1. monoclinic Bi4MnTe7 (C2/m): r2SCAN+rVV10 Mn-projected spin moment magnitude from a calculation with spin-orbit coupling 4.38 μB
2. tetragonal Fe2NiPt (I-4m2): r²SCAN Fe-projected spin moment magnitude from a calculation with spin-orbit coupling 3.16 μB, Ni-projected spin moment magnitude from a calculation with spin-orbit coupling 0.84 μB, Pt-projected spin moment magnitude from a calculation with spin-orbit coupling 0.44 μB, net spin magnetic moment including spin–orbit interaction 7.29 μB per formula unit
3. Ta2NiZn3 (P63/mmc): r²SCAN Ta-projected spin moment magnitude from a calculation with spin-orbit coupling 0.27 μB, Ni-projected spin moment magnitude from a calculation with spin-orbit coupling 0.36 μB, net spin magnetic moment including spin–orbit interaction 1.07 μB per formula unit
4. rhombohedral Zr2MnOs3 (R-3m): r²SCAN Mn-projected spin moment magnitude from a calculation with spin-orbit coupling 3.05 μB, net spin magnetic moment including spin–orbit interaction 2.47 μB per formula unit
5. TaCrB4 (P6/mmm): r²SCAN Cr-projected spin moment magnitude from a calculation with spin-orbit coupling 2.42 μB
6. cubic K4NpTa3O12 (Im-3m): r²SCAN Np-projected spin moment magnitude from a calculation with spin-orbit coupling 1.64 μB, net spin magnetic moment including spin–orbit interaction 1.88 μB per formula unit
7. trigonal Cs3CaNp2O9 (P-3m1): r²SCAN Np-projected spin moment magnitude from a calculation with spin-orbit coupling 0.47 μB
8. monoclinic MnSn2F6 (C2/c): r2SCAN+U+rVV10 Mn-projected spin moment magnitude from a calculation with spin-orbit coupling 4.18 μB, net spin magnetic moment including spin–orbit interaction 5.00 μB per formula unit
9. trigonal TlAgPuBr6 (P-31c): r2SCAN+rVV10 Pu-projected spin moment magnitude from a calculation with spin-orbit coupling 3.85 μB, net spin magnetic moment including spin–orbit interaction 3.86 μB per formula unit
10. hexagonal FePt3 (P63/mmc): r²SCAN Fe-projected spin moment magnitude from a calculation with spin-orbit coupling 3.54 μB, Pt-projected spin moment magnitude from a calculation with spin-orbit coupling 0.48 μB, net spin magnetic moment including spin–orbit interaction 4.83 μB per formula unit
11. trigonal NiPtRhO6 (P-31c): r2SCAN+U Ni-projected spin moment magnitude from a calculation with spin-orbit coupling 1.61 μB, Pt-projected spin moment magnitude from a calculation with spin-orbit coupling 0.22 μB, Rh-projected spin moment magnitude from a calculation with spin-orbit coupling 0.73 μB, O-projected spin moment magnitude from a calculation with spin-orbit coupling 0.22 μB, net spin magnetic moment including spin–orbit interaction 0.91 μB per formula unit
12. tetragonal Cs2UIBr5 (I4mm): r2SCAN+U U-projected spin moment magnitude from a calculation with spin-orbit coupling 1.84 μB, net spin magnetic moment including spin–orbit interaction 1.90 μB per formula unit